Calculated properties

compound	symmetry	system	theory	result	observed
cobalt copper germanide (Co₂CuGe)	I4/mmm	-	r²SCAN	cell volume per atom 11.4 Å^3/atom	-
rubidium calcium hydride (RbCaH₃)	Pm-3m	-	r²SCAN	enthalpy of formation -0.50 eV/atom	-
Th₃C₂As	P-3m1	-	r²SCAN	magnetic moment 0.00 Bohr magnetons per atom	-
lithium tantalum hydride (LiTaH₄)	I4₁/amd	element: H	r2SCAN, harmonic	min ω_opt(Γ) (r2SCAN, < 0 if imaginary) 128 cm-1; highest Γ-point phonon frequency without LO-TO splitting (r2SCAN) 1760 cm-1; r2SCAN frequency of the softest cell-doubling mode (imaginary shown as negative) 84 cm-1; softest unstable phonon frequency calculated with the r2SCAN functional (negative, or 0 if there is none) 0 cm-1; phonon cutoff frequency from r2SCAN 1760 cm-1; r2SCAN phonon frequency averaged over all modes 868 cm-1	-
barium magnesium chloride (Ba₂MgCl₆)	Fm-3m	-	time-dependent LDA	position of the main maximum of −Im(1/ε) in TD-DFT 23.6 eV	-
AlVO4	P-1	-	r²SCAN	energy released on reaction with ice 0.10 eV per molecule	-
full-Heusler Pd₂YSb	-	compare: elements	GGA-PBE	DFT-PBE atomic volume 19.83 Å^3/atom; formation energy ΔE_f at the Perdew–Burke–Ernzerhof level -0.853 eV/atom	-
cesium zirconium selenide (Cs₃Zr₄Se₈)	R3m	-	r2SCAN+rVV10, from the Fermi surface	⟨ħω_p⟩ 2.93 eV	-
scandium palladium hydride (ScPdH₃)	Cmcm	-	r²SCAN	crystallographic density D_x 5.72 g/cm^3; ΔE vs. competing phases 50 meV per atom; cohesive energy (E_coh) 3.54 eV/atom; density of states at the Fermi level 0.28 per eV per atom	-
lithium silicide (Li₃Si₂)	R-3m	-	r2SCAN+rVV10	cell volume per atom 14.4 Å^3/atom	-
scandium iridium telluride (ScIrTe)	F-43m	-	HSE	computed minimum direct band gap 0.12 eV	-
zinc indium sulfide (ZnIn₂S₄)	P3m1	-	r2SCAN+rVV10	enthalpy of formation -0.76 eV/atom	-
iridium aluminum silicide (Ir₂AlSi₂)	P-3m1	-	r2SCAN+rVV10	enthalpy of formation -0.64 eV/atom	-
infinite-layer FeSrO₂	-	-	r²SCAN	electron effective mass m* 0.36 m_e	-
wurtzite CdS	-	-	r²SCAN	effective hole mass m_h* along the direction of largest mass 1.46 m_e; splitting between the top two valence bands at the VBM 0.00 eV; minimum vertical separation between the two lowest conduction bands near the CBM 1.50 eV; minimum energy spacing between the highest and second-highest valence bands near the band edge 0.00 eV	hole mass = 0.8 m_e (density-of-states)
VO₂H	Pmn2₁	-	r2SCAN+D4	crystallographic density D_x 4.33 g/cm^3; ΔE vs. competing phases 18 meV per atom; density of states at the Fermi level 0.35 per eV per atom	VO2H (montroseite, Pnma): density = 4 g/cm³
CdBr₂F₈	P4/mcc	-	a fit to the RPA's screening (on r2SCAN's bands)	reciprocal screening length 1.29 Å⁻¹	-
LaAuO3	Pnma	temperature: 300	Boltzmann equation in PET-MAD, on a structure that the potential relaxed and DFT didn't	off-diagonal share of the lattice thermal conductivity at 300 K in an MLIP-based BTE calculation 4 %; MLIP-BTE ratio of four-phonon to total scattering for heat-conducting modes at T = 300 K 5 %; phonon MFP at 50% of cumulative κ_L at 300 K from the Boltzmann transport equation with an MLIP 20.0 nm	-
AgReO4	I41/a	-	r2SCAN+rVV10	frequency of the lowest Γ-point optical mode 66 cm-1; highest zone-centre vibrational frequency including the LO shift 955 cm-1; lowest principal value of static ε_r 7.36	-
TiO₅C₂	Imm2	-	r2SCAN+D4	crystallographic density D_x 2.45 g/cm^3; ΔE vs. competing phases 178 meV per atom	-
Sr2MgP2	Ibam	-	HSE	computed VBM–CBM gap 1.97 eV	-
Y2PtC	P63/mmc	-	HSE06 with spin-orbit coupling	HSE06 band gap including spin–orbit coupling 0.37 eV; signed inversion gap at the HSE06 level (positive if normal, negative if inverted) 0.37 eV; topologically nontrivial band gap calculated with HSE06 0.00 eV	-
A-type La₂O₃	-	-	r²SCAN	high-frequency dielectric constant ε_∞ 4.45; frequency of the lowest Γ-point optical mode 102 cm-1; highest zone-centre vibrational frequency including the LO shift 558 cm-1	electronic permittivity = 4 (from refractive index squared)
MgPdIn	F-43m	wavelength: 633, thickness: 10	GGA-PBEsol	CIELAB b* 26; CIELAB chroma 28; solar-weighted absorptance of a planar surface 18 %; light transmittance τ_v of a layer of thickness 10 nm under daylight illumination 53 %; spectral width of the hyperbolic region 0.00 eV; ΔR between polarizations at 633 nm 0 points	-